r2SCAN+rVV10 predicts that the reaction Si-C + HBr → Si-Br + H-C of one molecule with one Si-C bond in hydrogenated amorphous silicon carbonitride (SiCN:H) with 39% H (modelled as Si36N22C28H54) (at one 1.89 Å bond picked for a low transition state, with the attacked Si bonded to 1 H, 2 N and 1 C, and the leaving C to 1 H and 3 Si at angles of 99°, 112° and 124° to the bond) (remark: not checked against measurements; the glass is a bond-switching model) has an energy of the molecular precursor state relative to the gas-phase molecule plus the empty glass of -0.49 eV.
transition-state theory on r2SCAN+rVV10 predicts that the reaction [C5H14NSi]* + Zr(NMe2)4 → NMe2* + [C5H14NSi]Zr(NMe2)3* (Zr(NMe2)4 = tetrakis(dimethylamido)zirconium) at a full inhibitor layer of (dimethylamino)trimethylsilane (bound by SiMe3(NMe2) → SiC5H14N* + ½ H2; 2.0 per nm²) on bare tungsten(110) (1.48 nm² surface unit cell, gas-phase pressure of 10 Pa) (remark: not checked against measurements; with estimated vibrations) has a log10 of the pre-exponential factor for the reaction from the adsorbed state in s⁻¹ at 250 °C of 8.0 and a log10 of the rate constant from the adsorbed state in s⁻¹ at 250 °C of -10.9.
HSE06-D3(BJ)//r2SCAN+rVV10 predicts that the reaction [C5H13O2Si]* + Ru(PhEt)(Et-chd) → [C5H13O2Si]Ru(PhEt)* + Et-chd (Ru(PhEt)(Et-chd) = (1-ethyl-1,4-cyclohexadiene)(ethylbenzene)ruthenium) at a full inhibitor layer of trimethoxy(propyl)silane (bound by Si(nPr)(OMe)3 + H* → SiC5H13O2* + CH4O; 2.8 per nm²), less one molecule per cell, on OH-terminated amorphous SiO2 (4.1 OH nm⁻²) (supercell area of 1.45 nm²) (remark: not checked against measurements; from a constrained structure, not a true saddle; one patch of a glass that a learned potential made; the constraint may raise the top; the products lie above the transition state; the slab has a lower form) has a transition-state level, with the zero of energy at the separated reactants of 2.05 eV.
harmonic transition-state theory on RPBE//rev-vdW-DF2 gives the reaction Cu(hfac)(vtms)* → Cu(vtms)* + hfac* on Cu(111) (hfac: hexafluoroacetylacetonate, vtms: vinyltrimethylsilane, SiC5H12) (remark: the reactant is unbound in this method, so this means little) a log10 k_fwd (s⁻¹) at 200 °C of 12.7, a log10 k_fwd (s⁻¹) at 300 °C of 12.7 and a log10 k_fwd (s⁻¹) at 400 °C of 12.8.
HSE06 (partly with r2SCAN force constants) + T-matrix and Boltzmann transport gives Ge on Ga's site in ZnInGaO4 (R3m) (ordered model, charge +1, no free-carrier scattering, 1e20 defects/cm³) (remark: the same calculation in r2SCAN missed its lab check on dopants that give free carriers; the defect's scattering is probably a little low; the real, disordered material conducts heat much less well) a mode-averaged phonon-defect scattering rate at ν = 0.5 THz of 0.0022 ns⁻¹, a mode-averaged phonon-defect scattering rate at ν = 1 THz of 0.031 ns⁻¹, a mode-averaged phonon-defect scattering rate at ν = 1.5 THz of 0.14 ns⁻¹, a mode-averaged phonon-defect scattering rate at ν = 2 THz of 0.46 ns⁻¹, a mode-averaged phonon-defect scattering rate at ν = 3 THz of 14 ns⁻¹ and a mode-averaged phonon-defect scattering rate at ν = 4 THz of 6.6 ns⁻¹.
DD-r2SCAN predicts that substitutional Tc on the Hf site in baddeleyite-type HfO2 (spin-polarized, total moment 0 μB at charge state +3 and 1 μB at charge state +2) (remark: the host itself traps this carrier about as well) has a (3+/2+) thermodynamic transition level above the valence band edge of 0.68 eV and a (3+/2+) thermodynamic transition level below the conduction band edge of 5.90 eV.
PBE0-D3(BJ)//ωB97X-D3(BJ) predicts that the gas-phase reaction RuCp2 + SiF(OSiH3)3 → RuCpF + Si(OSiH3)3(cyclo[CHCHCHCHCH]) (second reactant: a molecular model of a fluoride; surface modeled: silica) (remark: not checked against measurements) has a singlet TS enthalpy at 298 K with respect to the isolated reactants (step 2 of 2) of 228.9 kJ mol⁻¹.
binary-encounter-Bethe (BEB) theory on Hartree-Fock orbitals with an ωB97M-V threshold gives gaseous IrF4 (name: iridium tetrafluoride) (remark: not checked against measurements; Hartree-Fock's electronic state may differ from DFT's) a total electron impact ionisation cross-section at 15 eV of 0.0624 Å², a total electron impact ionisation cross-section at 20 eV of 0.575 Å², a total electron impact ionisation cross-section at 30 eV of 2.83 Å², a total electron impact ionisation cross-section at 50 eV of 5.51 Å², a total electron impact ionisation cross-section at 70 eV of 6.72 Å² and a total electron impact ionisation cross-section at 100 eV of 7.38 Å².
HSE06 (partly with r2SCAN force constants) + T-matrix and Boltzmann transport predicts that a Mg_{Ga} center in zinc-blende gallium monophosphide (F-43m) (q = -1, n_def = 1 × 10²⁰ cm⁻³, no scattering by free carriers) (remark: the same calculation in r2SCAN missed its lab check on dopants that give free carriers; the defect's scattering is probably a little low) has a κ_lat at 300 K with the defect modeled as a pure force-constant perturbation of 61.8 W m-1 K-1.
PBEsol on HSE06 geometries predicts that Cr on Si's site in diamond cubic Si (Fd-3m) (charge -1, spin 3/2, about C3v symmetry, nucleus: Si with 4 Si at 2.36 Å, 5.95 Å from the atom with the most spin, mean of 6 alike) has a local spin population from Voronoi analysis of -0.006 electrons.
DFT-r2SCAN gives 4H-SiC (P63mc) doped with 7.6×10²⁰ cm⁻³ Sb (1.56% of the Si sublattice) (neutral dopants periodically arranged on hexagonal sites (4 C neighbors, symmetry 3m), undoped lattice constants from r2SCAN, SOC omitted) (remark: not checked against measurements; another form is close in energy, and other methods may prefer it) an electron Fermi energy referenced to the conduction band edge of 0.283 eV.
DFT-r2SCAN gives Li on Ta's site at the coherent twin boundary on (112) in Ta (Im-3m) (after sliding sideways from the ideal structure) (remark: not checked against measurements; the reference site may not be converged) a ΔE_seg (site adjacent to the fault plane, nearest position, negative = segregation favored) of -0.066 eV and an E_seg at the most stable site near the fault, negative for binding of -0.184 eV.
LAK on r2SCAN geometries gives an O atom (bonded to 1 In and 2 Ga; 3.92 Å from the defect) at an O vacancy holding one H (charge +1; as H on metal; the missing O was bonded to 1 Ga and 3 Zn; nearest metals Ga at 1.7 Å, Zn at 2.1 Å, Zn at 2.1 Å, Zn at 2.3 Å and Ga at 3.0 Å) in amorphous multicomponent oxide with In, Ga and Zn cations in a mole ratio of 1:3:2 (remark: such values missed their lab check; a learned potential made the glass) a NQCC C_Q for ¹⁷O of 5.18 MHz.
LAK on r2SCAN geometries gives an O atom (bonded to 1 In and 2 Ga; 3.03 Å from the defect) at an O vacancy holding one H (charge +1; as H on metal; the missing O was bonded to 3 In and 1 Ga; nearest metals Ga at 1.8 Å, In at 2.3 Å, In at 2.4 Å, Ga at 3.2 Å and In at 3.3 Å) in In-Ga-O in the amorphous phase (In:Ga at. ratio 1:1) (remark: such values missed their lab check; a learned potential made the glass) a NQCC C_Q for ¹⁷O of 5.46 MHz.
ωB97M-V/C-PCM//B3LYP-D4 gives the aqueous cleavage of the Si-O bond of SiF-O at a corner of the cage Si4O6, whose other corners bear H (a cluster model of SiO2) by HF (3 further explicit waters, etchant at 1 mol/L, associative path) (remark: this method missed its lab check) a Gibbs free energy of association of the separated reactants into the reactant complex at 25 °C of 28.7 kJ mol⁻¹, a free energy of TS1 (Si–F formation with H transfer) relative to the isolated reactants at 25 °C of 43.0 kJ mol⁻¹, a ΔG(separated reactants → intermediate adduct) at 25 °C of 22.0 kJ mol⁻¹, a Gibbs energy of the Si–O cleavage/H-transfer transition state TS2 at 25 °C relative to the reactants at infinite separation of 12.3 kJ mol⁻¹ and a G_rel of the product complex (25 °C, reference: infinitely separated reactants) of -50.9 kJ mol⁻¹.
DFT-r2SCAN gives the planar-constrained layered hexagonal phase of Al0.75Sc0.25N with 2.08% of the cations replaced by Mg and 2.08% of the anions by O (fully relaxed Al35Sc12MgN47O supercell, one special quasi-random structure) (remark: the same calculation in HSE06 missed its lab check) a calculated bandgap energy (counting any defect levels) of 2.19 eV.
DFT-r2SCAN gives a Zn atom (bonded to 4 O; 3.37 Å from the defect) at an O vacancy holding one H (charge +1; as H on metal; the missing O was bonded to 1 In, 1 Ga and 1 Zn; nearest metals Ga at 1.8 Å, In at 2.1 Å, Zn at 2.5 Å, Ga at 2.8 Å and Zn at 3.4 Å) in amorphous In-Ga-Zn oxide (In:Ga:Zn = 1:2:1) (remark: not checked against measurements; a learned potential made the glass; without the cell's charged background, about 0.2 eV higher per unit of positive charge; with the core hole its sign may differ) a Zn 1s XPS binding energy shift (initial-state approximation) referenced to the mean of all Zn sites in the defect-free film of 0.62 eV and a Zn 1s binding energy shift in the initial-state approximation, relative to the same atom without the defect of 0.36 eV.
RPBE//r2SCAN+rVV10 predicts that the etch step *Ga + *OH + HCl(g) → *Ga-Cl + H2O(g) (HCl turning OH into H2O) on GaN(0001), with OH on three in four of the top Ga atoms and H2O on the rest (1.05 nm² cell) (remark: not checked against measurements; other bonds change too; the polar slab has an unscreened field; the surface is metastable, as it has a lower form) has an energy change of reaction, separated reactants to products after desorption of -0.07 eV and a reaction energy before product desorption, relative to the separated reactants of 0.31 eV.
B2GP-PLYP-D3(BJ)//ωB97X-D3(BJ) gives F⁻ production by DEA to gas-phase MoH2F4 with MoH2F3 as the neutral fragment (remark: not checked against measurements) a 0 K thermochemical threshold energy of 0.31 eV.
rev-vdW-DF2 predicts that Al(CH3CH(CH2)CH3)2* + RuCl2(CO)3* → Al(CH3CH(CH2)CH3)2Cl* + RuCl(CO)3* on the Al-terminated RuAl(100) surface (remark: this method puts whole depositions too far uphill) has a ΔE of reaction with adsorbates at infinite separation of -1.24 eV.
HSE06 on r2SCAN geometries gives Ge (Fd-3m) with Bi on 3.12% of the Ge sites (1.4×10²¹ cm⁻³) (periodic array of neutral dopants, at the undoped r2SCAN lattice, no spin-orbit coupling, conduction band edge taken at L) (remark: this method missed its lab check; the Fermi level is uncertain; the sampled k-points may miss some valleys) a height of the Fermi level above the valence band top of 1.139 eV and a doping-induced increase in optical bandgap of 0.483 eV.
rev-vdW-DF2 predicts that the reaction RuF* → Ru* + F* on Ru(0001) precovered with 9.8 NH per nm² (A = 1.02 nm²) (remark: this method missed its lab check on clean surfaces' barriers; the layer rearranges into a higher form than its reference, and a lower one may exist; the barrier may be too high, as the path starts above the reactants' lowest state) has an Ea,rev (from separately adsorbed products) of 0.72 eV.
HSE06+D3(BJ) gives an O vacancy near the interface of amorphous HfO2 on monolayer WSe2 (layer: amorphous HfO2, distance from interface 2: 4.2 Å, bonded atoms: 3 Hf) (remark: one site in one model; a nearby site is lower; a lower state of another sort isn't counted; not converged with the cell's size; a lower structure may be missing; this method missed its lab check) an effective Hubbard correlation energy U of the defect at charge +1 of -0.68 eV.
HSE06 on r2SCAN+rVV10 geometries predicts that (In, Nb)-codoped t-ZrO2 (P42/nmc) with dopants on 12.5% and 12.5% of cation sites, respectively (fully relaxed Zr24In4Nb4O64 supercell, one special quasi-random structure) (remark: not checked against measurements) has a calculated bandgap energy (counting any defect levels) of 4.82 eV.